Computed values

[optB88-vdW//r²SCAN+rVV10] a-HfO₂ slab with 6.7 surface OH per nm², ZrCl4 adsorbed on a full inhibitor layer of (dimethylamino)trimethylsilane (bound by SiMe3(NMe2) + H* → SiC3H9* + C2H7N; 2.5 per nm²), 1.19 nm² supercell (remark: not checked against measurements; one patch of a glass that a learned potential made): molecular adsorption energy (negative if bound) = -1.12 eV
[transition-state theory on r²SCAN+rVV10] Mo(110) surface covered by half a monolayer of oxygen on triply coordinated sites in a (2×1) pattern, bis(ethylcyclopentadienyl)ruthenium adsorbed on a full inhibitor layer of butanethiol (bound by BuSH → C4H9S* + ½ H2; 5.0 per nm²), in-plane cell area 1.82 nm², pressure of the gas 10 Pa (remark: not checked against measurements; with estimated vibrations): log10 of the equilibrium fractional coverage by the intact molecule, ignoring reactions (250 °C) = -7.2
[transition-state theory on ωB97M-V//r²SCAN+rVV10] a-SiO₂ slab with 4.1 surface OH per nm², reaction [C8H17O3P]H* + HfCl4 → [C8H17O3P]HfCl3* + HCl at a full inhibitor layer of octylphosphonic acid (bound by OctPO3H2 + OH* → PC8H18O3* + H2O; 4.1 per nm²), in-plane cell area 1.45 nm², pressure of the gas 10 Pa (remark: not checked against measurements; a chelated product may be lower; a higher saddle may lie on the way; from a constrained structure, not a true saddle; one patch of a glass that a learned potential made; the separated products may be too high; the slab has a lower form; the top may be a constrained point on the way into the layer; with estimated vibrations): log10 of the net rate per site in s⁻¹, ignoring competing reactions (150 °C) = -0.1, log10 of the net rate per site in s⁻¹, ignoring competing reactions (250 °C) = -0.2, log10 of the net rate per site in s⁻¹, ignoring competing reactions (350 °C) = -0.2
[optB88-vdW//r²SCAN+rVV10] clean copper (111) surface, reaction Ru(tmm)(CO)3 → Ru(tmm)(CO)2* + CO* (Ru(tmm)(CO)3 = tricarbonyl(trimethylenemethane)ruthenium) at a full inhibitor layer of 1,3-diisopropylimidazol-2-ylidene (bound by IiPr → IiPr*; 1.3 per nm²), 1.48 nm² supercell (remark: not checked against measurements; the inhibitors move aside, over an unknown barrier): reaction energy (from the separated reactants to the adsorbed products) = -0.26 eV